rhombohedral ScZn3AlO6 (space group R3m), neutral Al antisite on the Zn site (site 2 of 3), 33-atom supercell, referenced to the pure elements
functional: optB88-vdW
remark: doubtful: it includes the strain energy of another functional's geometry
formation energy: -1.97 eV

orthorhombic HfTa3C4 (space group Cmmm), neutral O interstitial, 32-atom supercell, referenced to the pure elements
functional: SevenNet-0 (machine-learned potential)
formation energy: 0.20 eV

monoclinic Ga2SSe2 (space group Cm), neutral H interstitial, 30-atom supercell, referenced to the pure elements
functional: PBEsol
formation energy: 0.86 eV

hexagonal Mg3Y3Au2Ga (space group P-62m), neutral native Ga interstitial, 27-atom supercell, referenced to the pure elements
functional: r2SCAN+SOC
remark: doubtful: it includes the strain energy of another functional's geometry
formation energy: 1.21 eV

tetragonal La2RhAu3Zn4 (space group P-4m2), neutral Zn-site vacancy (site 1 of 3), 30-atom supercell, referenced to the pure elements
functional: PBEsol
formation energy: 1.04 eV

tetragonal ScSbO4 (space group I41md), neutral Sc-site vacancy, 24-atom supercell, referenced to the pure elements
functional: MS-B86bl
remark: doubtful: it includes the strain energy of another functional's geometry
formation energy: 13.98 eV

Mo4S4Se3Te (space group Cm), neutral Se vacancy (site 1 of 3), 24-atom cell, from the pure elements
functional: MACE-MPA-0+D3(BJ) (machine-learned potential)
formation energy: 2.76 eV

Al5P2Sb3 (space group R3m), neutral P vacancy (site 2 of 2), 70-atom cell, from the pure elements
functional: PBEsol
remark: doubtful
formation energy: 3.15 eV

monoclinic BaAl4O7 (space group C2/c), neutral Al-site vacancy (site 2 of 2), 48-atom supercell, referenced to the pure elements
functional: HSE06
formation energy: 13.44 eV

monoclinic In8Te3Se2S3 (space group Cm), neutral Se-site vacancy (site 1 of 2), 48-atom supercell, referenced to the pure elements
functional: PET-OMat-S (machine-learned potential)
formation energy: 1.13 eV

Ta2NbW3C6 (space group Cm), neutral W vacancy (site 2 of 3), 24-atom cell, from the pure elements
functional: GAM
remark: doubtful: it includes the strain energy of another functional's geometry
formation energy: 4.32 eV

tetragonal CrPd14Ag (space group P4/mmm), neutral Pd-site vacancy (site 4 of 5), 32-atom supercell, referenced to the pure elements
functional: SevenNet-0 (machine-learned potential)
formation energy: 1.11 eV

orthorhombic Ca2GaAl (space group Cmcm), neutral Ga antisite on the Al site, 32-atom supercell, referenced to the pure elements
functional: r2SCAN+D4
formation energy: -0.21 eV

tetragonal Ba2Au5Ge3 (space group P-4m2), neutral Au-site vacancy (site 2 of 4), 30-atom supercell, referenced to the pure elements
functional: r2SCAN
formation energy: 0.63 eV

monoclinic Ca2VO3 (space group C2/m), neutral O-site vacancy (next to 3 Ca and 3 V), 48-atom supercell, referenced to the pure elements
functional: MS-PBEl
remark: doubtful: it includes the strain energy of another functional's geometry
formation energy: 5.83 eV

monoclinic In2Ga4PAs5 (space group Cm), neutral In-site vacancy (next to 2 As and 2 P), 36-atom supercell, referenced to the pure elements
functional: PET-OMat-S (machine-learned potential)
formation energy: 3.15 eV

RhGaSe3, neutral Se vacancy (next to 1 Ga and 3 Rh) in a sheet, 20-atom cell, from the pure elements
functional: SCAN
remark: doubtful: it includes the strain energy of another functional's geometry
formation energy: 2.58 eV

BaPdAgSb2 (space group P4/nmm), neutral Sb-on-Ag antisite, 30-atom cell, from the pure elements
functional: HSE06
remark: doubtful: it includes the strain energy of another functional's geometry
formation energy: 0.96 eV

CuPtSb (space group F-43m), neutral Cu vacancy, 24-atom cell, from the pure elements
functional: TM
remark: doubtful: it includes the strain energy of another functional's geometry
formation energy: 0.53 eV

NaBa2Ta3O9 (space group P-3m1), neutral Ta interstitial, 30-atom cell, from the pure elements
functional: HSE06
remark: doubtful: it includes the strain energy of another functional's geometry
formation energy: 6.96 eV

V12AuGa3 (space group Pmmm), neutral Ga vacancy (site 2 of 2), 32-atom cell, from the pure elements
functional: BEEF-vdW
remark: doubtful: it includes the strain energy of another functional's geometry
formation energy: 3.57 eV

rhombohedral Ca2PtNi3 (space group R-3m), neutral C interstitial, 24-atom supercell, referenced to the pure elements
functional: mBEEF
remark: doubtful: it includes the strain energy of another functional's geometry
formation energy: 0.25 eV

tetragonal Ta2Pt9Ag (space group P4/mmm), neutral Pt-site vacancy (site 1 of 4), 24-atom supercell, referenced to the pure elements
functional: MACE-MPA-0 (machine-learned potential)
formation energy: 1.30 eV

cubic Nb15In (space group Pm-3m), neutral N interstitial, 32-site supercell, μ_Nb at the Nb-rich limit
functional: PBEsol
formation energy: -2.26 eV

tetragonal MoFeNi14 (space group P4/mmm), neutral Ni-site vacancy (site 5 of 5), 32-atom supercell, referenced to the pure elements
functional: PBEsol
formation energy: 1.84 eV

rhombohedral ScGaO3 (space group R3), neutral Ga antisite on the Sc site (site 1 of 2), 40-atom supercell, referenced to the pure elements
functional: PBEsol
formation energy: 3.93 eV

Ti6PtNiSi8 (space group Pm), neutral Ti vacancy (site 6 of 6), 32-atom cell, from the pure elements
functional: LDA
remark: doubtful: it includes the strain energy of another functional's geometry
formation energy: 2.39 eV

RbCaVCl6 (space group P312), neutral Ca interstitial, 27-atom cell, from the pure elements
functional: AM05
remark: doubtful: it includes the strain energy of another functional's geometry
formation energy: -3.96 eV

rhombohedral Ti4WAl2C3 (space group R3m), neutral Al-site vacancy (next to 6 Al and 6 Ti), 40-atom supercell, referenced to the pure elements
functional: MACE-MPA-0 (machine-learned potential)
formation energy: 2.39 eV

tetragonal AgCu3Zn4 (space group P4/mmm), neutral Zn antisite on the Cu site (site 3 of 3), 32-atom supercell, referenced to the pure elements
functional: HSE06
remark: doubtful: it includes the strain energy of another functional's geometry
formation energy: 0.32 eV

Ta5Pd (space group P4/mmm), neutral H interstitial, 24-atom cell, from the pure elements
functional: HSE06
remark: doubtful: it includes the strain energy of another functional's geometry
formation energy: -0.49 eV

Hf2V2C3N (space group Pmmm), neutral H interstitial, 32-atom cell, from the pure elements
functional: PBEsol
formation energy: 1.11 eV